DFT results

[DFT (r2SCAN)] monoclinic Li2CeSe3 (C2/m): electric field gradient (EFG) Vzz at cerium nuclei = 3.15 ×10²¹ V/m², η of the EFG at Ce = 0.05
[r²SCAN+rVV10] K2SiSeS2 (C2/m): electric field gradient (EFG) Vzz at silicon nuclei = -3.17 ×10²¹ V/m², η of the EFG at Si = 0.71, electric field gradient (EFG) Vzz at selenium nuclei = 28.9 ×10²¹ V/m², η of the EFG at Se = 0.17